Simulation summary

r2SCAN+rVV10 predicts that LiTeBr4 (space group Cccm) has a bulk modulus B_0 of 24 GPa.
r²SCAN predicts that PrOS (space group #64) has a bulk modulus B_0 of 98 GPa.
the study of doping limits (r2SCAN, against HSE06's band edges) gives GaTiSbO6 (space group P42nm) an n-type doping limit (E_CBM − E_F) of 0.76 eV and a p-type doping limit relative to the valence band maximum of 2.30 eV.
r2SCAN+rVV10 gives InSbSe (space group #62) an average volume per atom of 29.5 Å3/atom.
r²SCAN gives the (041) YHgCd2 surface (space group #63) an electron work function of 3.89 eV.
r²SCAN gives Ta2Cr2C3 (space group #166) a crystal density of 10.76 g/cm3, a cohesive energy of 6.92 eV/atom and an electronic DOS g(E_F) of 0.177 per eV per atom.
r²SCAN predicts that Li2CaTiO4 (space group #121) has an average volume per atom of 11.1 Å3/atom.
r²SCAN gives the V_N^{0} defect in Sc2ZnN (space group #63) (N-rich) a formation energy of 4.72 eV.
r²SCAN predicts that TaWB2 (space group Amm2) has a magnetic moment per atom of 0.00 Bohr magnetons per atom.
r²SCAN predicts that NiGaCrO4 (space group P4122) has a magnetic moment per atom of 0.00 Bohr magnetons per atom.
HSE06 gives Ag2In2Te3S (space group C2) a computed minimum direct energy gap of 1.02 eV and a computed band gap with SOC of 0.87 eV.
r²SCAN gives the (112) UTi3Tc4 surface (space group #47) an electron work function of 4.20 eV.
r²SCAN predicts that Ba4Ni48B24S (space group Cm) (no spin) has an enthalpy of formation of -0.30 eV/atom.
r²SCAN predicts that interstitial B in Sc4In2O9 (space group P-3c1) (remark: may include the filling of a band, with the framework broken) has a binding energy of a single interstitial B atom of -4.04 eV.
r2SCAN, with a whole hole gives AgS2 (space group #205) (element: S, hole: whole) a S K-edge energy at the first inflection point (full core hole) of 2469.8 eV, a position of the lowest-energy peak in the sulfur K-edge X-ray absorption spectrum calculated with a full 1s core hole of 2471.5 eV, a cross-section σ at the first sulfur K-edge NEXAFS peak with a full 1s hole of 0.248 Mb and a photon energy of the most intense S 1s NEXAFS resonance with a full core hole of 2471.5 eV.
r²SCAN predicts that Bi3ScO6 (space group Iba2) has an average volume per atom of 16.4 Å3/atom.